Crystal & Symmetry & System & Theory & Density of states within about 0.4 eV of the Fermi level [states/eV per atom] \\
\hline
trigonal IrSn & #164 & substitutional Si impurity at the Sn site (Si$_{Sn}$), 1 out of 18 & hybrid DFT (HSE06) & 0.284 \\